DFT results

Formula, Case, Functional, Remark, Result
monoclinic arsenic selenide, "germanium at the selenium position, Wyckoff position 4e, coordinated by 2 As at 2.43 Å on average", DD-RSH-CAM, -, "nearest-neighbour Ge–As distance, charge state +4 2.58 angstrom; displacement of Ge from the lattice site in charge state +4 1.92 angstrom"
amorphous GeSe2 network, "reaction Ge-Se + H2 → Ge-H + H-Se of one molecule with one Ge-Se bond, one bond selected for low E_product, r = 2.4 Å, θ(Ge–Se–Ge) = 79°, nearest neighbors of attacked Ge: 4 Se, of leaving Se: 2 Ge", PBE0-D3(BJ) on r²SCAN+rVV10 geometries, a learned potential made the glass, "calculated gamma-point energy gap of the simulation cell before exposure to the molecule 2.39 eV; calculated reactant-state energy gap of the cell at the Gamma point (molecule alongside) 2.38 eV; calculated zone-centre energy gap of the cell at the reaction's saddle point 1.85 eV; calculated band gap E_g of the simulation cell (Γ point, product) 2.40 eV"
bilayer of BiTeBr (Te-Bi-Br from the bottom) with its upper layer shifted 7/12 of the cell's long diagonal from AbC CaB stacking, "in-plane positions lettered from the bottom up, anions as capitals, AbC AbC corresponds to 1/3", r²SCAN+rVV10, not checked against measurements, bilayer energy minus that of the AbC AbC stacking sequence 14.64 meV per unit cell; interlayer distance between facing atomic planes 3.276 angstrom; ΔV (top vacuum − bottom vacuum) -1577.0 mV
HfO2/SiO2 on Si0.75Ge0.25(001) strained to Si, O atom (bonded to 2 Si at 1.61 to 1.63 Å with an angle of 147°; 2.5 Å from the defect's centre; 1.0 Å into the amorphous SiO2 from the Si0.75Ge0.25/SiO2 interface at the channel's upper face) at an O vacancy with added F (charge +1; at the Si0.75Ge0.25/SiO2 interface at the channel's upper face) in a stack, r²SCAN ΔSCF on HSE06 geometries, atoms' shifts narrowly missed their lab check; one small model of the interface; the alloy is an ordered stand-in, "O 1s XPS peak shift on the binding-energy scale, measured from the mean position inside the defect-free amorphous SiO2 covering the top of the channel 0.17 eV"
"aqueous conversion of [Fe(C6H15NO3)(H2O)5]³⁺ (octahedral, sextet, ligand bound by 1 alcohol O, protonated at alcohol O ×2 and amine N) to [Fe(C6H16NO3)(OH)(H2O)4]³⁺ (octahedral, sextet, ligand bound by 1 alcohol OH, protonated at alcohol O ×2, amine N and coordinated alcohol O)", "balanced by liquid water; ligand, in any protonation state: triethanolamine", LC-ωPBE-D3(BJ)/SMD//B3LYP-D4 with no outer waters, not checked against measurements, change in standard Gibbs free energy at 25 °C 18.6 kJ mol⁻¹
m-zirconium dioxide, "carbon at the oxygen position, 3-fold Zr-coordinated O site, mean distance 2.09 Å, total magnetic moment 2 μB for q = +2 and 1 μB for q = +1, metastable configuration for q = +2", DD-r²SCAN, one charge is never the lowest (negative U), transition level ε(+2/+1) measured from the VBM 3.18 eV; transition level ε(+2/+1) measured down from the CBM 2.83 eV
Fe atom dissolved interstitially in amorphous HfO2, "defect charge +3, E_F at mid-gap, mean over cells (lowest-energy site in each)", r²SCAN, not checked against measurements; a learned potential made the glass; the glass settled further in some cells, insertion energy relative to bulk Fe 1.08 eV; dissolution energy with respect to a free Fe atom -3.55 eV
an O dangling bond (backed by two Al) near the interface of amorphous Al2O3 on monolayer WSe2, "1.3 Å into the amorphous Al2O3 from interface 1, total charge 0, reaction: O-H + H′2 → O-H′ + HH′", r²SCAN+rVV10, one path at one site in one model; not checked against measurements, "E_IS − [E(neutral passivated site) + E(H2, gas)] 0.39 eV; transition state (TS) energy with the non-interacting neutral passivated defect and H2 gas molecule as the reference 1.18 eV; energy of the final state with respect to the neutral passivated site alone and a free H2 molecule 0.39 eV"